Computed values

With r2SCAN with HSE06 band edges, we obtain for a substitutional W impurity at the Ta site in argyrodite-type Ag7TaS6 (Pc, #7) (remark: further charges may be stable) an unpaired-electron count n_unp at a net charge of +1 of 0.00 and an unpaired-electron count n_unp at a net charge of 0 of 1. With HSE, we obtain for a pair made of a substitutional Ag impurity at the Zn site and a S vacancy defect in cubic ZnS a metastable ε(0/+) − Ev of 2.09 eV, a metastable Ec − ε(0/+) of 1.28 eV, a metastable ε(-/0) − Ev of 1.01 eV and a metastable Ec − ε(-/0) of 2.36 eV. With r²SCAN, we obtain for the (001) facet of Zr3ZnO (Cmcm, #63) (Zr termination above O) a WF of 3.41 eV. With r2SCAN+rVV10, we obtain for Bi2GeS4 (R-3m, #166) an E_exf of 17.3 meV/Å², an exfoliation energy of 34 meV per atom and a monolayer ionization potential of 6.25 eV. With r2SCAN+rVV10, we obtain for ZrTeSe (C2/m, #12) a N(EF) with SOC of 0.07 per eV per atom. Calculations on a pair made of a substitutional Ca impurity at the Hf site and a substitutional Sn impurity at the Hf site in monoclinic HfO2 (P21/c, #14) with HSE (remark: some electrons of Ca_Hf–Sn_Hf(-4) may be the host's own) yield an association energy (Ca_Hf^{2-} + Sn_Hf^{2-} -> (Ca_Hf–Sn_Hf)^{4-}, positive means attraction) of -0.65 eV. Calculations on the (010) facet of CaP4O11 (P21/c, #14) (O termination above O, O, O, P and P, from the bulk band edges) with r²SCAN yield an ionization potential of 9.11 eV. With r²SCAN, we obtain for the (20-1) surface of Fe3Ge4 (C2/m) (ending in Ge over Ge and Fe) a sphere-integrated magnetic moment of the topmost iron atoms of 2.61 μB. Calculations on the (001) facet of Hf2Pt2InSb (I-42d, #122) (half a layer of Pt termination above Hf2InSb, from the bulk band edges) with HSE yield an ionization potential of 4.74 eV. With r²SCAN, we obtain for CuZn2AlSe4 (I-42m, #121) a V/N of 22.2 A^3/atom. Calculations on the (0001) surface of La2Pd4InGa (P-3m1) (ending in Pd over In) with r²SCAN yield a WF of 4.25 eV. Calculations on Sr3Rh (Cmcm, #63) with r2SCAN+rVV10 yield a stacking period per layer in the parent crystal of 6.88 Å and a shortest interlayer contact distance d_min of 4.32 Å. Calculations on NaLaGa4S8 (Fddd, #70) with r2SCAN with HSE06 band edges yield a p-type pinning level above the valence band edge of 0.97 eV and an n-type doping limit below the CBM of 0.46 eV. With r2SCAN+rVV10, we obtain for the (100) surface of Y2SnSe4 (C2/m) (ending in half a plane of Sn over Se) a specific surface energy of 0.20 J/m². Calculations on a substitutional Si impurity at the Sb site in BiSnSbO6 (P312, #149) with r2SCAN with HSE06 band edges (remark: further charges may be stable) yield an ε(-/0) − Ev of 0.60 eV and an Ec − ε(-/0) of 2.85 eV. Calculations on the (101) facet of ZrFe5P3 (Pnma, #62) (P termination above Fe and ZrP) with r²SCAN yield a WF of 4.12 eV. With HSE, we obtain for a Zr vacancy defect in ordered Hf0.5Zr0.5O2 (Pc, #7) (atomically ordered alloy) (remark: the host may rearrange around v_Zr(-1); v_Zr can rearrange into a lower defect) a μ_spin(q = -1) of 1 μB. With r2SCAN+rVV10 with HSE06 band edges, we obtain for a substitutional La impurity at the Hg site in HgGa4Sb4Te (R3m, #160) an ε(0/+) − Ev of 0.57 eV and an Ec − ε(0/+) of 0.00 eV. With r²SCAN, we obtain for the (100) facet of CaAg2GeS4 (I-42m, #121) (2 S termination above CaAg2Ge, from the bulk band edges) an ionization potential of 5.00 eV. With HSE, we obtain for the (001) facet of CuAlGeS4 (I-4, #82) (2 S termination above CuAl, from the bulk band edges) an ionization potential of 6.67 eV. With r²SCAN, we obtain for the (101) facet of Ca4FeN4 (Ibca, #73) (half a layer of N termination above CaN) a specific surface energy of 1.28 J/m². With r²SCAN, we obtain for Mo_i migration in zinc-blende ZnSe (F-43m, #216) (q=+1, unpaired electrons: 1) (remark: The search reached its limit of time before it had tried every likely hop, so a lower path is likelier than usual; If the spin changes on the way, to 3 unpaired electrons, the barrier in r2SCAN could be as low as 0.98 eV; If the spin changes on the way, to 5 unpaired electrons, the barrier in r2SCAN could be as low as 0.67 eV) a migration barrier in all three dimensions of 1.48 eV. With r2SCAN+rVV10 with HSE06 band edges, we obtain for a substitutional Se impurity at the P site in BaP3 (C2/m, #12) (Wyckoff position 8j (0.08, 0.27, 0.71), chemical potential limit giving the lowest defect formation energy) a defect formation energy at the valence band maximum (q = +1) of 0.87 eV, a defect formation energy at the valence band maximum (q = 0) of 1.80 eV and a defect formation energy at the valence band maximum (q = -1) of 2.81 eV. Calculations on the (111) facet of antiperovskite Mn3NiN (Pm-3m, #221) (Mn3Ni termination above N) with r²SCAN yield a WF of 4.50 eV. Calculations on the (11-1) facet of SnGe2O6 (C2/c, #15) (O termination above Ge, from the bulk band edges) with HSE yield an ionization potential of 9.83 eV. Calculations on the (010) facet of CdP2 (Pna21, #33) (P termination above P and, on the other side, Cd termination above P) with r²SCAN yield a γ_avg of 0.82 J/m² and a mean direction-averaged surface stress (tensile positive) of 0.8 N/m. With r²SCAN, we obtain for the (10-10) facet of MgZn2-type SmRu2 (Sm2Ru termination above 2 Ru) a WF of 2.89 eV. With r²SCAN, we obtain for the (001) facet of Ca2Co6P5 (I4/mmm, #139) (half a layer of Ca termination above P, 2 Co and P) a γ_avg of 1.04 J/m² and a mean direction-averaged surface stress (tensile positive) of 3.4 N/m. Calculations on a substitutional Zn impurity at the Sc site in ScRhF6 (R-3, #148) (at the chemical potential limit most favorable to the defect) with r2SCAN with HSE06 band edges (remark: further charges may be stable) yield a formation energy with the Fermi level at midgap of -0.47 eV. Calculations on the (10-11) facet of Y3MgZn4 (R-3m, #166) (Y termination above Zn, Y, Zn and Y) with r²SCAN yield a WF of 3.08 eV. Calculations on a neutral Ti vacancy defect in ordered PbZr0.25Ti0.75O3 (I4mm, #107) (Wyckoff 2a, (x, y, z) = (0, 0, 0.77), Ti-rich chemical potentials) with r²SCAN yield a formation energy of the unrelaxed defect of 17.11 eV and a change in net magnetic moment of 2 μB. With HSE, we obtain for a substitutional Mn impurity at the Si site in α-Si3N4 (6c lattice site at (0.08, 0.51, 0) in reduced coordinates) (remark: further charges may be stable) an ε(0/+) − Ev of 0.82 eV, an Ec − ε(0/+) of 5.32 eV, an ε(-/0) − Ev of 1.84 eV, an Ec − ε(-/0) of 4.29 eV, an ε(2-/-) − Ev of 3.29 eV and an Ec − ε(2-/-) of 2.85 eV.